α-cristobalite SiO2(101) surface with 4.9 single silanol groups per nm², band of the Si-O stretch of OH bonded to Si (mixed with the symmetric N-C stretch of CH3 bonded to N; one mode per cell) at the reacting site after the step O-H* + HfCp(NMe2)3 → O-Hf(NMe2)3* + CpH, slab model with a cell area of 1.6 nm² by rev-vdW-DF2 (remark: such values missed their lab check in r2SCAN+rVV10; the product may have lower forms) => harmonic wavenumber 950 cm-1